Computed values

IrPt2PdSi4 (Pm) by PBE => unit-cell edge length a 5.558 Å, unit-cell parameter b 3.584 Å, unit cell dimension c 6.037 Å, β (conventional cell) 90.41 °
ordered ZnGa$_{1.5}$Al$_{0.5}$O$_4$ (R$\bar{3}$m, rhombohedral) by PBEsol => unit-cell edge length a 5.877 Å, unit cell dimension c 14.28 Å, volumetric mass density 5.770 g cm⁻³, mean distance to the closest neighbouring atom 1.952 Å, average distance d$_{avg}$ from Zn to the 4 nearest atoms 1.969 Å
Mg-Au-Ga compound MgAuGa (P31m, trigonal), substitutional Cu on the Au site (CuAu) (next to 6 Ga and 3 Mg), 1 out of 9 by PBEsol => unit-cell edge length a 7.376 Å, unit cell dimension c 3.294 Å, doped-site bond distance d$_{avg}$, averaged over the 9 nearest neighbours 2.661 Å, change in average atomic volume -1.848 %
cadmium tin antimonide (CdSnSb$_2$) (R3m, rhombohedral), substitutional Ga on the Sn site (GaSn), 1 out of 7 by PBEsol => unit-cell edge length a 4.578 Å, unit cell dimension c 22.34 Å, doped-site bond distance d$_{avg}$, averaged over the 4 nearest neighbours 2.712 Å, change in average atomic volume -1.598 %